Calculations on HfMoGe4 (C2/m, no. 12) with PBEsol yield a calculated electronic band gap of 0.00 eV.
Calculations on InGaAlP3 (Pmm2, no. 25) with HISS yield a calculated electronic band gap of 2.50 eV.